First-principles data

According to HSEsol, CdZrN$_{2}$ (space group #141) has a calculated E$_{g}$ (direct) of 2.650 eV.